Pb substituting for In (site 1 of 2) in HgIn2Se2Te2 (space group C2) (1 in 10) was studied in HSE12s, where its max. atomic spin moment ms equals 0.141 μ_B. S4SnV (space group Imma, no. 74) was studied in PBEsol+DMFT, where its maximum dynamically screened moment of a d shell in the paramagnetic state equals 0.905 μ_B, its largest instantaneous d-shell moment m_inst equals 1.912 μ_B and its m*/m_band equals 1.762. Within r2SCAN+rVV10+SOC, a neutral C vacancy (site 7 of 7) in Ta4Nb2TiC7 (space group Cm) (42-atom cell) is found to have a density of states within about 0.4 eV of the Fermi energy of 0.336 states/eV per atom. SnGe2 (space group Imma) was studied in r2SCAN meta-GGA, where its volume per atom equals 26.7 Å³/atom. CoNbP (space group P-62m, no. 189) was studied in PET-OMat-S (machine-learned potential), where its lowest optical-branch frequency at the BZ center (negative for an imaginary mode) equals 142.2 1/cm. A neutral Fe-on-Pt antisite defect in FeNi5PdPt (space group P4/mmm, no. 123) (32-atom supercell, elemental reference states) was studied in BEEF-vdW (remark: doubtful: it includes the strain energy of another functional's geometry), where its formation enthalpy equals -0.29 eV. Li6TaNb4VCo6Al6 (space group P1) was studied in CAM-B3LYP, where its volume per atom equals 12.9 Å³/atom. Within TM, a (100)-oriented In4S3Se3 surface (space group C2, no. 5) (19.6 Å thick film) is found to have a calculated minimum direct band gap of 0.644 eV.